According to r2SCAN, a near-interfacial C DB (three back bonds to Si) with added F in a stack of SiO2 on (11-20)-face 4H-SiC (distance 0.9 Å from interface 2 into 4H-SiC) (remark: one site in one model; the site was built around H, so may be tight; a lower structure may be missing; the passivant doesn't stay bonded at the defect; the defect moves or rebonds away from this site; its rebonding leaves an atom further out short of a bond; its depth differs with its charge; not checked against measurements) has a fluorine binding energy (> 0 if bound) relative to the interstitial 5.7 Å within 4H-SiC, EF at the CBM of 4H-SiC of 2.47 eV.